DFT results

| formula | system | method | remark | binding energy offset of the nickel 2p3/2 photoemission peak from the substrate's own peak [eV] |
|---|---|---|---|---|
| clean NiSi(010) surface (indexed in Pnma with b as the shortest axis) | surface Ni atom (bonded to 4 Si, and to Cl and Ta of the adsorbate; 0.3 Å above the adsorbate-free surface's top heavy atom) beside intact adsorbed TaCl5, coverage 0.89 × 10¹⁴ cm⁻² | PBEsol ΔSCF on r2SCAN+rVV10 geometries | its lab check passed, but had no case like this; the thin slab distorts; the surface is metastable, as it has a lower form; at best metastable, as a reacted form is lower | -0.55 |